Calculated properties

low-cristobalite SiO2(101) (single-silanol coverage: 4.9 nm⁻²), band of the O-H stretch of weakly hydrogen-bonded OH bonded to Si (one mode per cell) at the reacting site before the step O-MoCl4* + SiH4 → O-MoHCl3* + SiH3Cl (earlier: MoCl5 binds at O-H and loses Cl as HCl), 1.6 nm² supercell | rev-vdW-DF2 (remark: not checked against measurements) | infrared intensity (per cell, field normal to the surface) 150 km/mol
amorphous indium zinc oxide with an atomic In:Zn ratio of 1:3, O atom (bonded to 2 In and 2 Zn; 3.92 Å from the defect) at an O vacancy holding one H (charge -1; as H on metal; the missing O was bonded to 3 In and 1 Zn; nearest metals In at 1.6 Å, In at 2.0 Å, Zn at 2.3 Å, In at 2.7 Å and In at 3.6 Å) | DFT-r2SCAN (remark: such values missed their lab check; a learned potential made the glass; it may ionize in a larger cell; metals trap two of the electrons, and in HSE06 such forms are almost never as stable as charge +1) | quadrupole coupling C_Q of ¹⁷O -1.59 MHz | field-gradient asymmetry η 0.89
amorphous multicomponent oxide with In, Ga and Zn cations in a mole ratio of 5:1:6, O atom (bonded to 4 In at 2.08 to 2.32 Å), sample 6, generated by quenching, no defect introduced | r2SCAN with semicore states (remark: such values missed their lab check; a learned potential made the glass) | quadrupole coupling C_Q of ¹⁷O 1.87 MHz
an intermediate of the gas-phase ligand exchange Cu(dmap)2 + SiH3N(CH3)2 → Cu(N(CH3)2)(dmap) + SiH3OCH(CH2N(CH3)2)(CH3), doublet, with both the old and the new bonds; dmap: 1-dimethylamino-2-propoxide | r2SCAN-D4//ωB97X-D3(BJ) (remark: not checked against measurements) | enthalpy at 298 K relative to the separated reactants -33.5 kJ/mol
α-Al2O3 (space group R-3c), interstitial W, net spin 1 μB at charge +5 and 0 μB at charge +4 | HISS (remark: one charge is never the lowest (negative U); the same atoms are lower as another defect; it has rearranged away from the named sites; a lower electronic state was found; an unsure charge correction; such values missed their lab check) | relaxation energy (charge +5, from the geometry of charge +4) 2.06 eV | relaxation energy (charge +4, from the geometry of charge +5) 1.66 eV
gas-phase ligand exchange MoOF4 + Al(N(CH3)2)3 → MoO(N(CH3)2)F3 + Al(N(CH3)2)2F | ωB97X-D3(BJ) | Mo-N distance (new bond in the first product) 1.87 Å | Mo-N Mayer bond order (new bond in the first product) 1.21 | Hirshfeld charge on the Mo in the first product 0.99 e | Al-F distance (new bond in the second product) 1.66 Å | Al-F Mayer bond order (new bond in the second product) 1.05 | Hirshfeld charge on the Al in the second product 0.64 e
the reaction AlH(N(CH3)2)2* → AlH(N(CH3)2)* + N(CH3)2* on Al-terminated D023-ZrAl3(110) | harmonic transition-state theory on r2SCAN+rVV10//rev-vdW-DF2 (remark: the same calculation in rev-vdW-DF2 missed its lab check on barriers) | log10 of the forward rate constant in s⁻¹ (200 °C) 3.8 | log10 of the forward rate constant in s⁻¹ (300 °C) 5.6 | log10 of the forward rate constant in s⁻¹ (400 °C) 6.8 | log10 of the backward rate constant in s⁻¹ (300 °C, per site at unit coverages) 4.3 | log10 of the reaction probability per collision from the gas (300 °C) 0.0
4H-SiC, Be-for-C substitution, 4H polytype, charge +3, spin 1/2, on the quasi-cubic site of C, about C1 symmetry, nucleus: Be with 3 C at 1.83 to 1.84 Å and 6 Si at 2.24 to 2.37 Å, part of the defect, 3.9 Å from the atom with the most spin | r2SCAN on HSE06 geometries | isotropic ⁹Be hyperfine coupling a -13.1 MHz | axial ⁹Be hyperfine coupling b (A∥ = a + 2b) -1.73 MHz | quadrupole coupling eQVzz/h of ⁹Be -0.23 MHz | net spin on the atom (in its Voronoi cell) 0.101 electrons
gaseous Te(vinyl), name: vinyltellurium | binary-encounter-Bethe (BEB) theory on G0W0 levels//ωB97X-D3(BJ) (remark: not checked against measurements) | total electron-impact ionization cross section at 70 eV 10.9 Å² | total electron-impact ionization cross section at 100 eV 10.1 Å² | total electron-impact ionization cross section at 200 eV 7.48 Å² | total electron-impact ionization cross section at 500 eV 4.17 Å² | total electron-impact ionization cross section at 1000 eV 2.48 Å²
second transition state in the aqueous cleavage of the Si-O bond of Si(OH)3-OC2H5 (a cluster model of deposited SiO2) by HF, 3 further explicit waters, etchant at 1 mol/L, associative path; at this point: 2 H transfers | B3LYP-D4/C-PCM | Si-O distance (bond to the leaving group) 1.752 Å | magnitude of the imaginary frequency 679 cm-1
bare r-TiO2(110) (rutile phase), surface Ti atom (bonded to 5 O, and to Cl of the adsorbate; 1.3 Å below the adsorbate-free surface's top heavy atom; one of 2 alike) beside the adsorbed product of the step Si2Cl6 → SiCl3* + SiCl3* (SiCl3 = trichlorosilyl), adsorbed at a surface density of 0.87 × 10¹⁴ per cm² | r2SCAN on r2SCAN+rVV10 geometries (remark: the product may have lower forms; less sure, as electrons probably drifted into a level that the hole pulls down) | Bader charge of Ti (with the core hole, counting its charge) 2.05 e
clean GaSb(110), etch step SF4(g) → F (on 1 Ga) + SF3 (on 1 Sb) (SF4 breaking its S-F bond), 1.58 nm² supercell | r2SCAN+rVV10 (remark: its k-points omit Γ, so the gap may be too wide) | theoretical gap of the thin slab with its surface states (before the step) 1.33 eV | theoretical gap of the thin slab with its surface states (with the products adsorbed) 1.22 eV
amorphous gallium zinc oxide with an atomic Ga:Zn ratio of 1:5, O atom (neighbours Ga at 1.88 Å (which has 4 O), Zn at 1.94 Å (4 O), Zn at 2.00 Å (4 O), Zn at 2.01 Å (4 O)), pristine structure from quench run 7, 1 eV line broadening, absolute energy scale set by the measured peak of ZnO | r2SCAN with half a core hole (remark: such values missed their lab check; a learned potential made the glass) | onset of the O K-edge absorption (where the cross-section reaches 0.25 Mb) 532.82 eV | centroid of the O K-edge absorption (over 528 to 548 eV) 539.07 eV | peak energy of the O K-edge absorption (the only peak) 538.3 eV
P42/nmc tetragonal HfO2, Ho on 18.8% of cation sites, compensating O vacancies on 4.69% of O sites, 0 GPa, Hf26Ho6O61 quasirandom supercell, single configuration | DFT-HSE06 (remark: not checked against measurements; the tetragonal cell is distorted, and is tetragonal only on average; nearer to cubic than to tetragonal; 4f levels left out) | theoretical band gap (counting any defect levels) 5.9 eV
(Bi, Sc) co-substituted perovskite BaTiO3 (1 Bi on Ba sites and 1 Sc on Ti sites per 8 formula units), single quasirandom supercell, lattice fixed at its zero-stress parameters, R3m phase, a ≤ b ≤ c in pseudocubic notation, single-domain state at 0 K | DFT (LDA) (remark: the same calculation in r2SCAN+rVV10 missed its lab check; the cell is polar, so this may be a frozen ferroelectric's response) | permittivity between fields of ±1 MV/cm (along c) 72.1 | polarization induced by 1 MV/cm (along c, in the stiffer sense) 5.12 μC/cm² | energy density stored at 1 MV/cm (along c, in the stiffer sense) 2.48 J/cm³ | polarization induced by 1 MV/cm (along c, in the softer sense) 7.47 μC/cm² | energy density stored at 1 MV/cm (along c, in the softer sense) 4.20 J/cm³
ZrN (space group Fm-3m), Ga on N's site | DFT-r2SCAN | Bader charge of Ga -1.66 e | magnetic moment of Ga 0 μB | relaxation volume 14.8 Å³ | shortest Ga-Zr distance 2.45 Å